DFT results

1. CH2CH2OH adsorbed on CH2CHCH2-precovered Ir(111) with 2.9 CH2CHCH2 per nm², 1.03 nm² surface supercell: r2SCAN+rVV10//rev-vdW-DF2 (remark: the same calculation in rev-vdW-DF2 missed its lab check on clean surfaces) formation energy (against CH4(g), H2O(g) and H2(g)) 1.56 eV, change in adsorption energy from the clean surface (positive if weaker) 0.45 eV